Simulation summary

O1-CoO2 (P-3m1) by r²SCAN → magnetic moment 0.3 μ_B/atom
SnGeO₄ (No. 65) by rigid-ion Morse (force field) → bulk modulus K 247 GPa